Simulation summary

| crystal | space group | functional | remark | magnetic moment [Bohr magnetons per atom] |
|---|---|---|---|---|
| LiTbCl<sub>4</sub> | I4<sub>1</sub>/a, tetragonal | r2SCAN+rVV10 | 4f moments left out | 0.00 |
| Y<sub>2</sub>IrAu<sub>2</sub> | I4/mmm, tetragonal | r2SCAN+rVV10 | - | 0.00 |
| ZrRh<sub>3</sub>B | Pm-3m, cubic | r2SCAN+rVV10 | - | 0.00 |
| NaLa<sub>8</sub>H<sub>8</sub>S<sub>6</sub> | R-3m, rhombohedral | r²SCAN | - | 0.00 |